orthorhombic Sn4Sb3Te (Cmmm) by r²SCAN => density of electronic states g(E) within roughly 0.4 eV on either side of the Fermi level 0.450 states/eV per atom
trigonal discandium carbide (P-3m1), (10-10) slab, 5.7 Å thick film by LDA => density of electronic states g(E) within roughly 0.2 eV on either side of the Fermi level 1.258 states/eV per atom
tetragonal Ir8Pt intermetallic (I4/mmm), v_Ir^{×} (next to 11 Ir and 1 Pt), 27-atom supercell by HSEsol => density of electronic states g(E) within roughly 0.4 eV on either side of the Fermi level 0.743 states/eV per atom
YSc6GaN8 (Pmm2), P substituting for N (site 4 of 8), 1 in 16 by r²SCAN => calculated largest gap near EF 0.232 eV, calculated HOMO-LUMO gap 0.232 eV
trigonal Sn2SiGeTe6 (P31m) by PET-OMAD-S (machine-learned potential) (remark: doubtful: it includes the strain energy of another functional's geometry) => SnSiTe3–SnGeTe3 mixing energy (P-31m endmembers as reference) 0.095 meV atom⁻¹
orthorhombic potassium lithium oxide KLiO (Cmce), (010) slab, 9.5 Å thick film by HSE => calculated bandgap 2.9 eV
tetragonal palladium(II) bromide (P4_2/mnm), Se_Br, 12.5% Se doping by rev-vdW-DF2 => c 3.839 Å, average distance from the impurity site to the 3 nearest atoms 2.488 Å, relative variation of the volume per atom -1.834 %
monoclinic calcium aluminum fluoride Ca2AlF8 (C2/m) by WC => density of electronic states g(E) within roughly 0.4 eV on either side of the Fermi level 1.059 states/eV per atom
orthorhombic yttrium scandium indium nitride Y2ScInN4 (Pmm2) by HSE => a 4.763 Å, unit cell dimension b 4.776 Å, c 9.347 Å, crystal density 6.148 g/cm³, nearest-neighbor distance averaged over all atoms 2.279 Å, shortest interatomic contact 2.172 Å
cubic lithium orthotantalate (I-43m), Zn_Li, 1 out of 12 by r²SCAN => a 8.432 Å, average distance from the impurity site to the 6 nearest atoms 2.137 Å, relative variation of the volume per atom 0.996 %
monoclinic NiAg5Cu6Sn4 intermetallic (Pm), Ag_Cu^{×} (next to 2 Ag, 4 Cu, 2 Ni and 4 Sn), 32-atom host supercell, chemical potentials taken from the elemental phases by HSE (remark: doubtful: it includes the strain energy of another functional's geometry) => formation energy E_f 0.4 eV
hexagonal lanthanum bromide, (0001) slab, 15.6 Å thick film by r²SCAN+D4 => ionization potential 6.8 eV